Computed values

At the r2SCAN molecular dynamics level, the recoil ejection of N from the surface of GaN(10-10) surface without adsorbates (kick 50° from the outward normal at a random open azimuth to the N atom, which has 3 N-Ga bonds to the surface and is outermost, 0.99 nm² cell at 0 K) (remark: not checked against measurements) shows an estimated outward kinetic energy of the ejected N atom after a recoil of 8.592 eV of 0.27 eV, an estimated outward kinetic energy of the ejected N atom after a recoil of 9.288 eV of 0.74 eV and an estimated outward kinetic energy of the ejected N atom after a recoil of 15.48 eV of 4.14 eV. According to r2SCAN molecular dynamics, the recoil ejection of N from the surface of TiN(100) surface without adsorbates (0.71 nm² slab at 0 K, outermost N launched along the outward normal, 5 bonds to substrate Ti) (remark: not checked against measurements) has an estimated outward kinetic energy of the ejected N atom after a recoil of 9.635 eV of 0.37 eV and an estimated outward kinetic energy of the ejected N atom after a recoil of 12.01 eV of 2.97 eV.